Simulation summary

Within PBEsol ΔSCF on r2SCAN+rVV10 geometries, a Cl atom (bonded to B; accepting an H bond from O; one of 3 alike) of intact adsorbed BCl3 on AlN(10-10) with 1 ML of OH on Al and 1 ML of H on N (1 ML = one per top-layer atom of that element) (coverage = 1.08/nm2) (remark: not checked against measurements; the surface is metastable, as it has a lower form; a bond of the surface opens) is found to have a core-level Cl 2p3/2 binding-energy shift (relative to Cl bonded to B in gaseous BCl3) of -3.50 eV.
Within r2SCAN ΔSCF on r2SCAN+rVV10 geometries, a Cl atom (in Cl3Zr; bonded to Zr, and to Hf of the surface; one of 2 alike) of the adsorbed product of the step ZrCl4 → ZrCl3* + Cl* on clean m-HfO2(-111) (coverage = 0.76/nm2) (remark: not checked against measurements; the product may have lower forms) is found to have a core-level Cl 2p3/2 binding-energy shift (relative to Cl bonded to Zr in gaseous ZrCl4) of -1.54 eV, an initial-state part of the Cl 2p3/2 shift (relative to Cl bonded to Zr in gaseous ZrCl4) of -0.28 eV and a final-state (screening) part of the Cl 2p3/2 shift (relative to Cl bonded to Zr in gaseous ZrCl4) of -1.26 eV.